DFT results

Within binary-encounter-Bethe (BEB) theory on Hartree-Fock orbitals with an ωB97M-V threshold, gaseous OsOCl2 (name: dichlorooxoosmium) (remark: not checked against measurements; Hartree-Fock's electronic state may differ from DFT's) is found to have a total electron-impact ionization cross section at 70 eV of 11.6 Å², a total electron-impact ionization cross section at 100 eV of 11.4 Å², a total electron-impact ionization cross section at 200 eV of 9.27 Å², a total electron-impact ionization cross section at 500 eV of 5.54 Å² and a total electron-impact ionization cross section at 1000 eV of 3.39 Å².

Within r²SCAN, an In atom (bonded to 6 O; 3.88 Å from the defect) at an O vacancy holding two H (charge +2; as one H on metal and a hydroxyl; the missing O was bonded to 1 In and 3 Zn; nearest metals Zn at 1.7 Å, Zn at 2.2 Å, Zn at 2.2 Å, In at 2.5 Å and Zn at 3.0 Å) in amorphous oxide with a metal composition of In:Ga:Zn = 2:1:3 (remark: such values missed their lab check, which had only other elements; a learned potential made the glass) is found to have a quadrupole coupling C_Q of ¹¹⁵In of 294 MHz and a field-gradient asymmetry η of 0.67.

Within HSE06, F_i in rhombohedral LaAlO3 (lowest-energy state along the hop path) (remark: rough, as the host's stress is far from linear; a rival form or path lies close; depends on the cell's size; not checked against measurements) is found to have a relaxation volume (charge -1, Fermi level at the valence band top) of 13.9 Å³ and a relaxation volume (charge -1, Fermi level at the conduction band bottom) of 15.4 Å³.

Within r²SCAN+rVV10, the removal of one surface atom as CF4(g) on 4H-SiC(0001), with one H on each top Si atom, after replacing 6.1 H per nm² by F (0.98 nm² cell) (remark: not checked against measurements; an upper bound; on the hexagonally stacked one of this polytype's two terraces) is found to have a removal energy (at the easiest site found, with any ligands taken from the surface) of 16.53 eV.